First-principles data

Crystal, Space group, Functional, Result
TaNi3, Pmmn, r2SCAN, resistivity times mean free path along worst axis 24.8 ×10⁻¹⁶ Ω m²
La2Pd6Si, R-3m, r2SCAN, resistivity times mean free path along worst axis 25.4 ×10⁻¹⁶ Ω m²
Ag2Au7Ge2, Immm, r2SCAN, resistivity times mean free path along worst axis 14.7 ×10⁻¹⁶ Ω m²
Mg5Cu4, C2/m, r2SCAN, resistivity times mean free path along worst axis 13.0 ×10⁻¹⁶ Ω m²
Rh3In2Sb, Cmcm, r2SCAN, resistivity times mean free path along worst axis 33.0 ×10⁻¹⁶ Ω m²
MgHf2Pd2, P4/mbm, r2SCAN, resistivity times mean free path along worst axis 24.1 ×10⁻¹⁶ Ω m²
Fe3Pt5, C2/c, r2SCAN, resistivity times mean free path along worst axis 23.9 ×10⁻¹⁶ Ω m²; spin polarisation of current 67 %
ZrPt9Sn2, P4/mmm, r2SCAN, resistivity times mean free path along worst axis 50.4 ×10⁻¹⁶ Ω m²
PtCuAuZn, Pmmm, r2SCAN, resistivity times mean free path along worst axis 24.9 ×10⁻¹⁶ Ω m²
ScZr3C2S2, P3m1, r2SCAN, resistivity times mean free path along worst axis 48.5 ×10⁻¹⁶ Ω m²
CaPd4ZnAl2, R-3m, r2SCAN, resistivity times mean free path along worst axis 18.7 ×10⁻¹⁶ Ω m²
La6NiRu2, C2/m, r2SCAN, resistivity times mean free path along worst axis 35.1 ×10⁻¹⁶ Ω m²; spin polarisation of current 10 %
Pd2Cu3, P4/mmm, r2SCAN, resistivity times mean free path along worst axis 12.6 ×10⁻¹⁶ Ω m²
MnVSe4, P2/m, r2SCAN+rVV10, resistivity times mean free path along worst axis 58.2 ×10⁻¹⁶ Ω m²; spin polarisation of current 25 %
TiCrB4, Immm, r2SCAN, resistivity times mean free path along worst axis 20.1 ×10⁻¹⁶ Ω m²; spin polarisation of current -32 %
YScZn4, P6/mmm, r2SCAN, resistivity times mean free path along worst axis 14.3 ×10⁻¹⁶ Ω m²
CaSc2Cu3, P4/mmm, r2SCAN, resistivity times mean free path along worst axis 24.1 ×10⁻¹⁶ Ω m²
PtAuGa2, C2/m, r2SCAN, resistivity times mean free path along worst axis 19.3 ×10⁻¹⁶ Ω m²
Sc5As2, C2/c, r2SCAN, resistivity times mean free path along worst axis 44.3 ×10⁻¹⁶ Ω m²; spin polarisation of current -2 %
LaMgZnGe2, I-4m2, r2SCAN, resistivity times mean free path along worst axis 26.3 ×10⁻¹⁶ Ω m²
La2Rh7, R-3m, r2SCAN, resistivity times mean free path along worst axis 23.9 ×10⁻¹⁶ Ω m²
MgRhIn5, P4/mmm, r2SCAN, resistivity times mean free path along worst axis 13.2 ×10⁻¹⁶ Ω m²
PuCu2Si2, I4/mmm, r2SCAN, resistivity times mean free path along worst axis 56.3 ×10⁻¹⁶ Ω m²
Sr3Ag8Al3, C2/m, r2SCAN, resistivity times mean free path along worst axis 27.1 ×10⁻¹⁶ Ω m²